{"formula": "C diffusion along the coincidence interface of Mo(110) with two sheets of graphene", "case": "matched at 16:22 surface cells, rotated by 6.2°, graphene strained by -0.1% and -2.6%", "xc": "r2SCAN+rVV10", "remark": "the same calculation in r2SCAN missed its lab check; an idealized interface; some host atoms leave their sites in the lowest form", "relative energy of interstitial C, referenced to the most stable C state there [eV]": 0.00}
{"formula": "C diffusion along the Σ9 (111)/(-1-15)[1-10] asymmetric tilt grain boundary in fcc Cu", "xc": "GGA-PBEsol", "remark": "the same calculation in r2SCAN missed its lab check; metastable, as the host can rebuild around the defect", "relative energy of interstitial C, referenced to the most stable C state there [eV]": 0.00}
{"formula": "C diffusion along the coincidence-site-lattice interface between Rh(111) and Ta-terminated WC-structured TaN(0001)", "case": "matched at 16:13 surface cells, rotated by 13.9°, TaN strained by 1.5% and 1.5%", "xc": "RPBE", "remark": "the same calculation in r2SCAN missed its lab check; an idealized interface", "relative energy of interstitial C, referenced to the most stable C state there [eV]": 0.00}